{"compound": "cubic GeTe(100) with a Rb₂HgO₂(001) overlayer", "method": "r2SCAN+rVV10", "work of separation (WoS) [J m⁻²]": 0.271, "shortest interfacial contact distance [Å]": 3.75, "interfacial dipole [eV]": -0.909}
{"compound": "ZnO(11-20) with a BaMg₂As₂(0001) overlayer", "method": "r2SCAN+rVV10", "work of separation (WoS) [J m⁻²]": 1.70, "shortest interfacial contact distance [Å]": 1.94, "interfacial dipole [eV]": -1.13}
{"compound": "BaGeO₃(001) with a NiO(100) overlayer", "method": "r2SCAN+rVV10", "work of separation (WoS) [J m⁻²]": 0.901, "shortest interfacial contact distance [Å]": 2.11, "interfacial dipole [eV]": 1.84}
{"compound": "Rh(001) on CaF2(111) (fluorite structure)", "method": "r2SCAN+rVV10", "interface distance d_int [Å]": 2.39}